r²SCAN gives Ba4Y3BiO10 (P1) a bulk modulus of 47 GPa.

MACE-MPA-0 (machine-learned potential) predicts that trigonal Hg1 Mg3 Mn2 Te6 (No. 156) (remark: not the ground state) has a lowest zone-centre optic mode frequency (negative when imaginary) of 18.71 1/cm.

PET-MAD-S 1.6 (machine-learned potential) predicts that tetragonal Ba1 Ga1 Si2 Zn1 (No. 119) has an average volume per atom of 20.7 A^3/atom.

PBEsol gives rhombohedral As1 Ga1 S1 Zn1 (No. 160) an average volume per atom of 21.0 A^3/atom.

TASK predicts that triclinic Cs1 Ge1 Se3 (No. 2) (remark: doubtful) has an effective mass of electrons of 1.10 m_0.

PBEsol gives In5Ga2P5As2 (R3m) (+0.75% biaxial strain in the (0001) plane) a strain energy E_s of 1.178 meV/atom and an average of the two in-plane principal stresses (tension taken as positive) of 1.011 GPa.

PET-OMat-S (machine-learned potential) predicts that YTi2Fe3 (P4/mmm) has a formation energy from the elements of -0.15 eV/atom.

r2SCAN-L predicts that orthorhombic Ag2 In1 Sn3 (No. 42) has a calculated band gap of 0.00 eV.

LDA predicts that hexagonal Ag3 Ga2 Sr1 (No. 191) has an average volume per atom of 19.7 A^3/atom.

TASK gives Al2SSe2 (Imm2) an effective mass of electrons of 0.38 m_0.

r²SCAN gives TaNi3 (Pm-3n) a formation energy from the elements of -0.25 eV/atom.

PET-MAD-S 1.6 (machine-learned potential) predicts that tetragonal Al5 As1 Bi2 P2 (No. 119) has an average volume per atom of 25.2 A^3/atom.